Calculated properties

tetragonal BaMgAg2In (I-4m2) by PET-MAD-S 1.6 (machine-learned potential) → elastic constant C44 19.88 GPa, Poisson's ratio (Hill average) 0.370, longitudinal speed of sound in a polycrystal 3.228 km/s, transverse speed of sound in a polycrystal 1.468 km/s, elastic Debye temperature 165.5 K
tetragonal CuGeP2 (I-42d) by PET-OMAD-S (machine-learned potential) → elastic constant C44 27.96 GPa, Poisson's ratio (Hill average) 0.398
La5Cu4Zn (P4/mmm) by PET-OMat-S (machine-learned potential) → elastic constant C44 21.19 GPa, Poisson's ratio (Hill average) 0.331, longitudinal speed of sound in a polycrystal 3.365 km/s, transverse speed of sound in a polycrystal 1.692 km/s, elastic Debye temperature 193.4 K
CoAg2Cu2 (I4/mmm) by MACE-MPA-0 (machine-learned potential) → elastic constant C44 58.60 GPa, Poisson's ratio (Hill average) 0.346, longitudinal speed of sound in a polycrystal 4.125 km/s, transverse speed of sound in a polycrystal 2.000 km/s, elastic Debye temperature 275.9 K
tetragonal CaMg4Sn3 (P4/mmm) by PET-MAD-S 1.6 (machine-learned potential) → elastic constant C44 8.46 GPa, Poisson's ratio (Hill average) 0.324
tetragonal Zr3Fe2Rh (P4/mmm) by SevenNet-l3i5 (machine-learned potential) → elastic constant C44 0.90 GPa, Poisson's ratio (Hill average) 0.466, longitudinal speed of sound in a polycrystal 4.636 km/s, transverse speed of sound in a polycrystal 1.171 km/s, elastic Debye temperature 155.9 K
cubic ScAuAgGa (F-43m) by DFT (PBEsol) → elastic constant C44 48.02 GPa, Poisson's ratio (Hill average) 0.422
trigonal CsMnBiCl6 (P312) by DFT (PBEsol) → elastic constant C44 5.87 GPa, largest spin moment on one atom 4.437 μB, Poisson's ratio (Hill average) 0.343, longitudinal speed of sound in a polycrystal 2.578 km/s, transverse speed of sound in a polycrystal 1.259 km/s, elastic Debye temperature 130.0 K
tetragonal Mg3Rh2Cu (P4/mmm) by PET-OMAD-S (machine-learned potential) → elastic constant C44 66.27 GPa, Poisson's ratio (Hill average) 0.276, longitudinal speed of sound in a polycrystal 5.186 km/s, transverse speed of sound in a polycrystal 2.884 km/s, elastic Debye temperature 390.0 K
tetragonal Ag2Cu3 (I4/mmm) by EAM (force field) → elastic constant C44 62.04 GPa, Poisson's ratio (Hill average) 0.391, longitudinal speed of sound in a polycrystal 4.075 km/s, transverse speed of sound in a polycrystal 1.727 km/s, elastic Debye temperature 239.1 K
Ta3Mo4 (I4/mmm) by PET-MAD-S 1.6 (machine-learned potential) → elastic constant C44 77.19 GPa, Poisson's ratio (Hill average) 0.298, longitudinal speed of sound in a polycrystal 4.787 km/s, transverse speed of sound in a polycrystal 2.570 km/s, elastic Debye temperature 334.6 K
CsKSe (P4/nmm) by DFT (PBEsol) → elastic constant C44 6.05 GPa, Poisson's ratio (Hill average) 0.309, longitudinal speed of sound in a polycrystal 2.654 km/s, transverse speed of sound in a polycrystal 1.395 km/s, elastic Debye temperature 137.8 K